{"formula": "pristine α-Al₂O₃(0001)", "case": "ordered monolayer of the carboxylic acid C8H8O2 (R-COOH → RCOO* + H*, R = benzyl, H* on a surface anion), Γ = 5.11 molecules nm⁻², 2/cell", "xc": "optB88-vdW on rev-vdW-DF2 geometries", "remark": "not checked against measurements; includes a rearrangement of the surface", "reaction energy per molecule (from the uncoated surface and the gas, negative if favourable) [eV]": -2.92}
{"formula": "WSi₂", "sg": "I4/mmm", "case": "C interstitial defect (Cᵢ)", "xc": "GGA-PBEsol", "remark": "not checked against measurements", "formation energy relative to that of C's most stable site (extreme Si-rich limit, where a native defect costs no energy) [eV]": 1.67}
{"formula": "quartz (SiO₂)", "sg": "P3₂21", "case": "As–Al complex (AsSi–AlSi), overall spin moment 0 μB when the defect charge is 0, 1 μB when it is -1", "xc": "HISS + one-dimensional multiphonon theory with HSE06 coupling", "remark": "one charge is never the lowest (negative U); near or past the s-wave limit, so it only shows fast capture; such values missed their lab check badly, and real capture can be far faster", "direct multiphonon capture cross-section at 300 K (electron capture at charge 0) [cm²]": 1.4e-13}
{"formula": "B1 MgO", "case": "H–Li complex (Hᵢ–Li_Mg), charge 0, atom: O with 1 H at 0.98 Å, 5 Mg at 2.14 to 2.24 Å and 1 Li at 2.48 Å, 1.0 Å from the defect", "xc": "HSE06 ΔSCF on r2SCAN geometries", "remark": "such values missed their lab check", "core-level O 1s binding-energy shift (relative to the perfect crystal) [eV]": 2.61}
{"formula": "hydroxylated anatase TiO₂(001), OH_t density = 4.7 nm⁻² (t = terminal)", "case": "reaction O-H* + O-Ti(OMe)3* → (O)2Ti(OMe)2* + MeOH (later ligand exchange; following O-H* + Ti(OMe)4 → O-Ti(OMe)3* + MeOH; the grafted Ti is bonded to one O and one OH of the surface), periodic surface cell, 1.28 nm²", "xc": "r2SCAN+rVV10", "remark": "not checked against measurements", "reaction energy (to the separated products, at the best site found) [eV]": 0.93}
{"formula": "gaseous SiCl2", "case": "name: silicon dichloride", "xc": "binary-encounter-Bethe (BEB) theory on G0W0 levels//ωB97X-D3(BJ)", "remark": "not checked against measurements", "electron energy at the peak of the ionization cross section [eV]": 64}
{"formula": "cubic Y₂O₃", "sg": "Ia3̄", "case": "vanadium-on-Y substitution, Y site with O coordination number 6 and average bond distance 2.28 Å, supercell moment 2 μB for charge 0, 3 μB for charge -1", "xc": "DD-r2SCAN", "remark": "the host also self-traps holes; such barriers missed their lab check, and real ones can be far lower", "classical capture barrier from the configuration-coordinate curves (hole capture at charge -1) [eV]": 2.05, "Marcus capture barrier (hole capture at charge -1) [eV]": 1.98}
{"formula": "elementary step Mo(NH₂)(PF₃)₄* → Mo(NH₂)(PF₃)₃* + PF₃* on the Mo/N termination of β-Mo₂N(001)", "xc": "rev-vdW-DF2", "remark": "this method missed its lab check; only an estimate, as no saddle converged", "activation barrier from the adsorbed reactant [eV]": 0.08}
{"formula": "vacant O site near the interface of orthorhombic-phase Hf₀.₅Zr₀.₅O₂(100) on amorphous Al₂O₃", "case": "2.3 Å into the amorphous Al2O3 from interface 1, total charge 0, reaction: the O vacancy + H2 → 2 H on its cations", "xc": "RPBE + transition-state theory with a kT/h prefactor", "remark": "one path at one site in one model; not checked against measurements", "log10 of the zero-point-corrected forward rate per second (at 125 °C)": 2.9, "log10 of the zero-point-corrected forward rate per second (at 400 °C)": 7.2, "log10 of the zero-point-corrected reverse rate per second (at 125 °C)": -11.1, "log10 of the zero-point-corrected reverse rate per second (at 400 °C)": -1.0}
{"formula": "hydroxylated bixbyite In₂O₃(111) substrate with 3.4 × 10¹⁴ bridging OH groups/cm²", "case": "Si atom (in Cl5Si2; bonded to 2 Cl and Si, and to 2 O of the surface) of the adsorbed product of the step O-H* + Si2Cl6 → O-Si(SiCl3)Cl2* + HCl (SiCl3 = trichlorosilyl), adsorbate coverage of 0.56 per nm²", "xc": "r2SCAN ΔSCF on r2SCAN+rVV10 geometries", "remark": "not checked against measurements; the product may have lower forms", "core-level Si 2p3/2 binding-energy shift (relative to Si bonded to 3 Cl and Si in gaseous Si2Cl6) [eV]": -2.56, "initial-state part of the Si 2p3/2 shift (relative to Si bonded to 3 Cl and Si in gaseous Si2Cl6) [eV]": -1.51, "final-state (screening) part of the Si 2p3/2 shift (relative to Si bonded to 3 Cl and Si in gaseous Si2Cl6) [eV]": -1.05}
{"formula": "otherwise H-covered Si(001)-2×1 with rebonded SB steps", "case": "reaction Cl* + H* → HCl(g) (recombinative desorption) at two neighbouring rebonded atoms at a step's foot (Si-Cl and Ge-H), 4.73 nm² cell", "xc": "HSE06-D3(BJ)//r2SCAN+rVV10", "remark": "not checked against measurements", "reaction energy (to the separated products) [eV]": 2.86}
{"formula": "amorphous In-Ga-Zn oxide (In:Ga:Zn = 2:1:3)", "case": "Zn atom (bonded to 4 O; 3.78 Å from the defect) at interstitial H (charge -1; as a hydroxyl; nearest metals Zn at 2.1 Å, Zn at 2.3 Å, Zn at 2.4 Å, In at 2.5 Å and In at 2.7 Å)", "xc": "r²SCAN", "remark": "not checked against measurements; a learned potential made the glass; the structure isn't a minimum in HSE06; metals trap two of the electrons, and in HSE06 such forms are almost never as stable as charge +1; includes a lasting rearrangement of the glass; without the cell's charged background, about 0.2 eV higher per unit of positive charge; with the core hole its sign may differ", "initial-state Zn 1s binding-energy shift (relative to its element's mean in the defect-free film) [eV]": -0.40, "initial-state Zn 1s binding-energy shift (relative to the same atom without the defect) [eV]": -0.05}
{"formula": "NiSi2", "sg": "Fm-3m", "case": "C at a vacancy of Ni near Ni on Si's site", "xc": "r²SCAN", "remark": "the real crystal may never be dilute in its defects; may depend on the cell's size", "distance from the C defect atom to the nearest Ni site of the perfect lattice [Å]": 1.03}
{"formula": "alpha-GaN", "case": "Zn–Ge complex (ZnGa–GeGa), in the q = 0 charge state", "xc": "r²SCAN", "remark": "such values missed their lab check, which had only other elements", "initial-state Ga 2p binding-energy shift from the perfect crystal (one atom 2.7 Å from the defect's centre) [eV]": 0.00, "initial-state Ga 2p binding-energy shift from the perfect crystal (mean over 2 atoms 2.8 Å from the defect's centre) [eV]": 0.01, "initial-state Ga 2p binding-energy shift from the perfect crystal (one atom 3.5 Å from the defect's centre) [eV]": -0.18, "initial-state Ga 2p binding-energy shift from the perfect crystal (mean over 2 atoms 4.2 Å from the defect's centre) [eV]": -0.20, "initial-state Ga 2p binding-energy shift from the perfect crystal (one atom 4.8 Å from the defect's centre) [eV]": -0.21}
{"formula": "Ge(SiH₃)(OH)F-SiH₃ + CH3C(O)OOH reaction in water (Ge-Si bond oxidation, cluster model of SiGe)", "case": "explicit solvation by 3 extra waters, 1 molar etchant, oxidation in more than one elementary step", "xc": "B3LYP-D4/C-PCM", "remark": "this method missed its lab check; ωB97M-V's barriers for Ge and SiGe are far above those from measured etch rates", "Gibbs energy rise at 25 °C (between the two points that set ωB97M-V's barrier) [kJ/mol]": 62.6}
{"formula": "polar Pca2₁ phase of Hf₀.₅Zr₀.₅O₂ with 6.25 cat.% Lu and compensating vacancies on 1.56% of O sites", "case": "Hf₁₅Zr₁₅Lu₂O₆₃ SQS (one configuration), (001) film strained biaxially by -2%, collective polarization reversal with role reversal of polar and spacer layers", "xc": "GGA-PBEsol", "remark": "not checked against measurements", "switching barrier [meV per formula unit]": 50.5, "energy of the reversed state relative to the start, with the dopants left in place [meV per formula unit]": 20.2, "spontaneous polarization (half the charge switched along c) [μC/cm²]": 55.2}